According to rev-vdW-DF2, H2/Al-terminated RuAl(100) with an I precoverage of 5.6 nm⁻² (1.07 nm² cell) (remark: a stray imaginary mode, so a lower structure may lie near) has a r(H–H) within the adsorbate of 0.75 angstrom.